{"formula": "hydroxylated α-Al2O3(1-102) surface with 4.1 terminal and 4.1 bridging OH groups per nm²", "case": "Cl atom (in Cl3Hf; bonded to Hf, and to Al of the surface; accepting an H bond from O; one of 2 alike) of the adsorbed product of the step O-H* + HfCl4 → O-HfCl3* + HCl, at a coverage of 0.82/nm²", "xc": "PBEsol ΔSCF on r²SCAN+rVV10 geometries", "remark": "its lab check passed, but had no case like this; the product may have lower forms", "core-level Cl 2p3/2 binding energy (from the vacuum level of the adsorbate-free surface, calibrated to one measured line) [eV]": 204.13}
{"formula": "SiH2(NEt2)2 adsorbed on Si(100)-(2×1), with one Cl on each dimer atom", "case": "adsorbed without dissociation, 0.42/nm²", "xc": "r²SCAN+rVV10", "deformation energy of the surface [eV]": 0.00, "deformation energy of the adsorbate [eV]": 0.01, "interaction energy of the deformed adsorbate and surface [eV]": -0.52, "nonlocal dispersion term of the adsorption energy [eV]": -0.39}
{"formula": "beta-carborundum", "case": "Er substituting for C", "xc": "r²SCAN with HSE06 band edges", "remark": "this method missed its lab check", "highest stable charge [e]": 4}
{"formula": "Al(N(CH3)2)2 + ScI3 → Al(N(CH3)2)2I + ScI2 (all species adsorbed, Al3Sc(111), Al/Sc termination)", "xc": "harmonic transition-state theory on r²SCAN+rVV10//rev-vdW-DF2", "remark": "the same calculation in rev-vdW-DF2 missed its lab check on barriers", "log10 of the forward rate constant in s⁻¹ (200 °C, per site at unit coverages)": 0.9, "log10 of the forward rate constant in s⁻¹ (300 °C, per site at unit coverages)": 2.8, "log10 of the forward rate constant in s⁻¹ (400 °C, per site at unit coverages)": 4.0, "log10 of the backward rate constant in s⁻¹ (300 °C, per site at unit coverages)": 11.7}
{"formula": "gaseous TaO(NH2)2", "case": "name: diamidooxotantalum", "xc": "ωB97M-V//ωB97X-D3(BJ)", "remark": "not checked against measurements", "vertical ionization energy [eV]": 7.58, "adiabatic ionization energy [eV]": 7.13, "vertical electron affinity [eV]": 0.70, "adiabatic electron affinity [eV]": 0.77, "anion vertical detachment energy [eV]": 0.82}
{"formula": "a Si dangling bond (backed by three C) near the interface of SiO2 on the polar faces of 4H-SiC (model 2)", "case": "0.7 Å into the 4H-SiC from interface 1, the Si face, (0001), of 4H-SiC against SiO2, total charge 0, reaction: Si• + H2 → Si-H + H", "xc": "DFT (r2SCAN)", "remark": "one path at one site in one model; the same calculation in HSE06 missed its lab check", "forward barrier [eV]": 0.58}
{"formula": "a Si dangling bond (backed by two Si and one O) near the interface of SiO2 on Si0.75Ge0.25(001) strained to Si", "case": "0.7 Å into the Si0.75Ge0.25 from interface 2, total charge 0, reaction: Si-H → bare Si + H on a nearby anion", "xc": "r²SCAN + transition-state theory with a kT/h prefactor", "remark": "one path at one site in one model; the same calculation in HSE06 missed its lab check", "log10 of the zero-point-corrected forward rate per second (at 125 °C)": -26.7, "log10 of the zero-point-corrected forward rate per second (at 400 °C)": -10.3, "log10 of the zero-point-corrected reverse rate per second (at 125 °C)": 7.7, "log10 of the zero-point-corrected reverse rate per second (at 400 °C)": 10.0}
{"formula": "polar o-phase of Hf0.5Zr0.5O2 (Pca2_1) with Si substituting 3.12% of the cations and 3.12% of the O sites left vacant without charge compensation", "case": "zero stress, one Zr16Hf15SiO62 special quasirandom structure (SQS)", "xc": "DFT (LDA)", "remark": "not checked against measurements", "Hill bulk modulus [GPa]": 200, "Hill shear modulus [GPa]": 105}
{"formula": "the reaction SiHCl* → SiH* + Cl* on Si-terminated tetragonal MoSi2(112)", "xc": "harmonic transition-state theory on optB88-vdW//rev-vdW-DF2", "remark": "the same calculation in rev-vdW-DF2 missed its lab check on barriers; the surface itself rearranges", "log10 of the backward rate constant in s⁻¹ (300 °C, per site at unit coverages)": 7.7}
{"formula": "hydrolytic Si–N scission mediated by aqueous H2SO4 in a Si(NH2)3-NHSiH3 cluster representing silicon nitride", "case": "associative mechanism, 3 additional explicit waters, preformed etchant complex at 1 mol/L", "xc": "ωB97M-V/C-PCM//B3LYP-D4", "remark": "this method missed its lab check; probably overstates the barrier, as another protonated group would leave first; another path, with a much lower barrier, may be taken instead; ωB97M-V's Si-N barriers are far below those from measured etch rates", "Gibbs energy barrier at 25 °C (largest rise from the reactants or any minimum reached first) [kJ/mol]": 36.3, "log10 of the Eyring rate per bond in s⁻¹ (25 °C, 1 mol/L of preassociated etchant)": 6.4}
{"formula": "gaseous La(SH)2", "case": "name: bis(sulfanyl)lanthanum", "xc": "binary-encounter-Bethe (BEB) theory on Hartree-Fock orbitals with an ωB97M-V threshold", "remark": "not checked against measurements; Hartree-Fock's electronic state may differ from DFT's", "total electron-impact ionization cross section at 8 eV [Å²]": 1.09, "total electron-impact ionization cross section at 10 eV [Å²]": 1.92, "total electron-impact ionization cross section at 12 eV [Å²]": 3.76, "total electron-impact ionization cross section at 15 eV [Å²]": 6.36, "total electron-impact ionization cross section at 20 eV [Å²]": 9.75, "total electron-impact ionization cross section at 30 eV [Å²]": 13.2}
{"formula": "Lu-doped wurtzite AlN with Lu on 33.3% of cation sites", "case": "(0001) layer biaxially strained by -2%, one Al32Lu16N48 quasirandom cell, no configurational averaging", "xc": "DFT (PBEsol)", "remark": "the same calculation in r2SCAN+rVV10 missed its lab check", "optical permittivity perpendicular to c": 5.50, "optical permittivity along c": 5.67}
{"formula": "OH-terminated α-cristobalite SiO2(101) with 4.9 single Si-OH groups per nm²", "case": "band of the skeletal bend at N bonded to two C and Mo (mixed with the skeletal bend at Mo bonded to three N and O; one mode per cell) at the reacting site after the step O-H* + Mo(NtBu)2(NMe2)2 → O-Mo(NtBu)2(NMe2)* + HNMe2, 1.6 nm² supercell", "xc": "rev-vdW-DF2", "remark": "such values missed their lab check in r2SCAN+rVV10; the product may have lower forms", "harmonic wavenumber [cm-1]": 326}
{"formula": "amorphous oxide with a metal composition of In:Ga:Zn = 1:2:1", "case": "O atom (bonded to 1 In and 2 Ga; 3.52 Å from the defect) at an O vacancy (charge +2; the missing O was bonded to 1 Ga and 3 Zn; nearest metals Zn at 2.2 Å, Zn at 2.4 Å, Ga at 2.7 Å, Zn at 2.9 Å and In at 3.5 Å)", "xc": "DFT (r2SCAN)", "remark": "such values missed their lab check; a learned potential made the glass", "quadrupole coupling C_Q of ¹⁷O [MHz]": 4.73, "field-gradient asymmetry η": 0.47}
{"formula": "dissociation of adsorbed CH2CHCHCH2 into adsorbed CH2CHCHCH and H on the N/Ti-terminated TiN(100) surface", "xc": "rev-vdW-DF2", "C-H distance in the transition state (breaking bond) [Å]": 1.58, "magnitude of the transition state's imaginary frequency (rigid slab) [cm-1]": 1110, "net Bader charge on the adsorbate in the transition state [e]": -0.22, "zero-point correction to the forward barrier [eV]": -0.12}
{"formula": "surface step SiH2I2(ads) → SiHI2(ads) + H(ads) on CsCl-structured RuSi(110) with mixed Ru/Si termination", "xc": "rev-vdW-DF2", "remark": "this method missed its lab check; the barrier may be too low, as DFT didn't follow the whole path; it probably has a faster way to split; the saddle is mainly another motion than the bond's breaking", "activation barrier from the adsorbed reactant [eV]": 0.24, "energy of the transition state relative to the gas-phase reactant [eV]": -1.64}
{"formula": "the gas-phase reaction Cu(hfac) → Cu + hfac", "case": "hfac: hexafluoroacetylacetonato", "xc": "ωB97M-V//PBE0-D3(BJ)", "remark": "not checked against measurements", "bond dissociation enthalpy at 298 K [kJ/mol]": 368.4, "Gibbs energy of reaction at 298 K and 1 bar [kJ/mol]": 323, "Gibbs energy of reaction at 500 K and 1 bar [kJ/mol]": 292, "Gibbs energy of reaction at 700 K and 1 bar [kJ/mol]": 261}
{"formula": "monoclinic gallium(III) oxide", "case": "As_O defect, 3-fold O site (bonded to 2 tetrahedral Ga), q = -1, off-site As, without phonon–carrier scattering, defect density 1e20 cm⁻³", "xc": "HSE06 (partly with r²SCAN force constants) + T-matrix and Boltzmann transport", "remark": "the same calculation in r2SCAN missed its lab check on dopants that give free carriers; the defect's scattering is probably a little low", "mean phonon-defect scattering rate from the force-constant change alone (1.5 THz) [ns⁻¹]": 10, "mean phonon-defect scattering rate from the force-constant change alone (2 THz) [ns⁻¹]": 64, "mean phonon-defect scattering rate from the force-constant change alone (3 THz) [ns⁻¹]": 130, "mean phonon-defect scattering rate from the force-constant change alone (4 THz) [ns⁻¹]": 120, "mean phonon-defect scattering rate from the force-constant change alone (6 THz) [ns⁻¹]": 110}
{"formula": "wurtzite AlN", "sg": "P63mc", "case": "interstitial H next to interstitial H, charge -1, spin 1/2, about C3v symmetry, nucleus: Al with 4 N at 1.87 to 1.90 Å and 1 H at 2.00 Å, 2.0 Å from the atom with the most spin, mean of 3 alike", "xc": "hybrid DFT (HSE06)", "remark": "this charge is never the stable one; the isotropic part lacks core polarization", "isotropic ²⁷Al hyperfine coupling a [MHz]": -9.99, "axial ²⁷Al hyperfine coupling b (A∥ = a + 2b) [MHz]": 1.09}
{"formula": "amorphous indium gallium oxide (2:1 In:Ga) with one O replaced by N", "case": "at the oxygen site with four indium nearest neighbours at 2.12, 2.15, 2.24 and 2.26 Å prior to defect formation", "xc": "DD-PBE0", "remark": "a learned potential made the glass; not checked against measurements, and a related check on crystals missed; one site in one model", "transition level below conduction band (+1/-1) [eV]": 0.69, "transition level above valence band (+1/-1) [eV]": 2.47}
{"formula": "fluorinated monoclinic HfO2(-111), with 18.3 F per nm²", "case": "reaction Hf* + 4 F* + 4 HCl(g) → Hf vacancy + HfCl4(g) + 4 HF(g) at a top Hf atom (originally bonded to already come out onto the surface, 6.3 Å from its site, and has 6 F), in a rebuilt form of the surface, 1.31 nm² cell", "xc": "HSE06-D3(BJ)//r²SCAN+rVV10", "remark": "r2SCAN+rVV10 missed its lab check on which materials etch; the surface has many rebuilt forms, and lower ones may exist; the surface is metastable, as it has a lower form", "overall reaction energy per atom removed [eV]": 3.14}
{"formula": "non-crystalline InGaZnO4", "case": "O atom (bonded to 1 In, 1 Ga and 2 Zn; 3.23 Å from the defect) at interstitial H (charge -1; as H on metal; nearest metals Ga at 1.6 Å, Zn at 1.8 Å, Zn at 2.9 Å, Ga at 3.1 Å and Zn at 3.5 Å)", "xc": "DFT (r2SCAN)", "remark": "such values missed their lab check; a learned potential made the glass; usually not the lowest form at this charge; includes a lasting rearrangement of the glass", "quadrupole coupling C_Q of ¹⁷O [MHz]": -2.98, "field-gradient asymmetry η": 0.41}
{"formula": "H2O on clean Ru(0001)", "case": "adsorbed without dissociation, 0.99/nm²", "xc": "r²SCAN+rVV10", "remark": "this method missed its lab check", "adsorption energy (negative if bound) [eV]": -0.74}
{"formula": "gas-phase reaction GeHF3 → GeF3 + H", "xc": "a collision-limit estimate on ωB97M-V//PBE0-D3(BJ)", "remark": "not checked against measurements", "log10 of an upper bound on the high-pressure rate constant in s⁻¹ (200 °C)": -22.1, "log10 of an upper bound on the high-pressure rate constant in s⁻¹ (300 °C)": -15.3, "log10 of an upper bound on the high-pressure rate constant in s⁻¹ (400 °C)": -10.5}